Cd4Se3Te (P3m1), neutral Te vacancy, 32-atom cell, from the pure elements by LDA (remark: doubtful: it includes the strain energy of another functional's geometry) -> defect formation energy 3.18 eV
Si5C4Ge (Cm), neutral H interstitial, 30-atom cell, from the pure elements by PBEsol (remark: doubtful: it includes the strain energy of another functional's geometry) -> defect formation energy 0.56 eV
GeSiO4 (No. 4), neutral O vacancy (site 4 of 4), 24-atom simulation cell, with respect to the elemental phases by PBE+D3(BJ) (remark: doubtful: it includes the strain energy of another functional's geometry) -> defect formation energy 3.88 eV
Zn2SSe (No. 156), neutral Se vacancy (site 2 of 3), 36-atom simulation cell, with respect to the elemental phases by PBE -> defect formation energy 3.30 eV